With DFT (r2SCAN), we obtain for ErNi9In2 (space group P4/mbm, tetragonal) an Er 5d partial density of states at the Fermi level per eV per Er atom of 0.29, a Ni 3d partial density of states at the Fermi level per eV per Ni atom of 0.83, an In 5s partial density of states at the Fermi level per eV per In atom of 0.060 and an In 5p partial density of states at the Fermi level per eV per In atom of 0.24.
With DFT (r2SCAN), we obtain for SrZn<sub>2</sub>Ga<sub>2</sub> (space group I4/mmm) a g(E<sub>F</sub>) of 0.35 per eV per atom.
Calculations on Y<sub>2</sub>ScSe<sub>3</sub> (space group Immm) with DFT (r2SCAN) yield a closest Sc–Se contact distance of 2.76 Å and a closest Y–Se contact distance of 2.84 Å.
Calculations on NaPbNpCl<sub>6</sub> (space group P-31c) with hybrid DFT (HSE06) yield a computed E<sub>g</sub> of 3.72 eV.